Simulation summary

| compound | case | functional | remark | result |
|---|---|---|---|---|
| Ti5Sn3 deposited on Ge (111) | - | r²SCAN with HSE06 band edges | this method failed its lab check | barrier height Φ_Bn 0.66 eV; barrier height Φ_Bp -0.01 eV |
| Mo3P on AlSb(001) | - | r²SCAN with HSE06 band edges | this method failed its lab check | barrier height Φ_Bn 1.07 eV; barrier height Φ_Bp 0.50 eV |
| amorphous Ge0.8Ta0.2O2.1 deposited on 4H-SiC | - | r²SCAN with hybrid band edges | a learned potential made the glass | valence band offset (VBO, barrier for holes) 3.143 eV |
| Fm-3m Mg2Si(111) on P63/mmc BaAgP(0001) | - | r²SCAN+rVV10 | - | W_sep 1.11 J m-2; shortest distance across the interface 2.55 angstrom; interface dipole barrier 1.54 eV |
| Fm-3m Cs2PtCl6(110) on Fm-3m Na2Te(110) | - | r²SCAN+rVV10 | - | W_sep 0.30 J m-2; shortest distance across the interface 2.97 angstrom; interface dipole barrier 0.82 eV |
| InGaO3 (0001) [P6_3/mmc]/MoS2 (0001) [R3m] heterostructure | - | r²SCAN+rVV10 with HSE06 band edges | - | valence band offset E_v(InGaO3) − E_v(MoS2) -3.83 eV; conduction band offset E_c(InGaO3) − E_c(MoS2) -1.94 eV |
| ZrPd3 deposited on AlGaN2 (0001) | - | r²SCAN with HSE06 band edges | this method failed its lab check | barrier height Φ_Bn 1.90 eV; barrier height Φ_Bp 2.28 eV |
| P-4m2 AlGaAs2(100) [zincblende (110)] on I-42d ZnSiAs2(110) | - | r²SCAN+rVV10 | - | W_sep 1.86 J m-2; minimum film–substrate interatomic distance 2.38 angstrom; interface dipole potential step -0.15 eV |
| Ga2O3 (01-12) [R-3c] on top of Ru (10-11) [P6_3/mmc] | - | r²SCAN+rVV10 | an idealized interface; this method failed its lab check | high-frequency (clamped-ion) inverse interface capacitance -1.4 m²/F; interface contribution to EOT (frozen ions) -0.5 angstrom |
| Ga0.9375Al0.0625N/AlN grown on Al0.625Ga0.375N(0001) | - | HSE06 + spin-orbit coupling | this method failed a lab check: barrier for holes | valence band offset E_v(Ga0.9375Al0.0625N) − E_v(AlN) 0.677 eV |
| HfOs deposited on InAs (001) | - | r²SCAN with HSE06 band edges | this method failed its lab check | barrier height Φ_Bn -0.47 eV; barrier height Φ_Bp 0.72 eV |
| substitutional Sn on the Ga site at the As-terminated Al(001)/GaAs(001) interface | 1.56 × 10¹⁴ atoms per square centimeter | DFT (r2SCAN) | the reference site may not be converged; an idealized interface; this method failed its lab check on Si and Ge | interface segregation energy with respect to a bulk-like site in GaAs -0.76 eV |